Computed values

compound, symmetry, system, functional, remark, result
Ge3C, R-3m, +2.4% biaxial strain in the (0001) plane, TM, -, density of states N(E) averaged over approximately EF ± 0.2 eV 0.068 states/eV per atom
delafossite PdCoO2, R-3m, -, LDA, -, density of states N(E) averaged over approximately EF ± 0.2 eV 0.197 states/eV per atom; average electron speed at the Fermi level 4.411 10⁵ m/s
AgPtSb, F-43m, -, r2SCAN, -, density of states N(E) averaged over approximately EF ± 0.2 eV 0.455 states/eV per atom; average electron speed at the Fermi level 8.964 10⁵ m/s; ħω_p (directional average) 6.817 eV; ρ × λ (directional average) 9.638 10⁻¹⁶ Ω m²
InGa2AsSb2, P3m1, -2.4% (0001) biaxial strain, MS2, -, density of states N(E) averaged over approximately EF ± 0.2 eV 0.078 states/eV per atom
CuAl7, P-1, with the lattice vectors of AgAl7, LDA, -, density of states N(E) averaged over approximately EF ± 0.2 eV 0.359 states/eV per atom
SrYSi, P4/nmm, -, PBEsol, -, density of states N(E) averaged over approximately EF ± 0.2 eV 1.081 states/eV per atom; polycrystalline shear modulus in the Voigt-Reuss-Hill approximation 18.31 GPa; Young's modulus E in the Hill approximation 47.88 GPa; c11 76.64 GPa; c12 6.79 GPa; c13 36.09 GPa
NbNi2, Fd-3m, -, optB86b-vdW, -, density of states N(E) averaged over approximately EF ± 0.2 eV 1.737 states/eV per atom
Sn2ZrSe6, R-3, -, vdW-DF2, -, density of states N(E) averaged over approximately EF ± 0.2 eV 0.442 states/eV per atom
Zr2VRh, P4/mmm, -, PBEsol, -, density of states N(E) averaged over approximately EF ± 0.2 eV 1.153 states/eV per atom; average electron speed at the Fermi level 3.140 10⁵ m/s; polycrystalline shear modulus in the Voigt-Reuss-Hill approximation 42.03 GPa; Young's modulus E in the Hill approximation 115.7 GPa; c11 188.7 GPa; c12 164.8 GPa
CaAu2AgZn2, P-3m1, -, r²SCAN+SOC, -, density of states N(E) averaged over approximately EF ± 0.2 eV 0.332 states/eV per atom
AgGaAl5, P4/mmm, -, LAK, doubtful, density of states N(E) averaged over approximately EF ± 0.2 eV 0.368 states/eV per atom
δ-Al3Ni2, -, -, LDA, -, density of states N(E) averaged over approximately EF ± 0.2 eV 0.259 states/eV per atom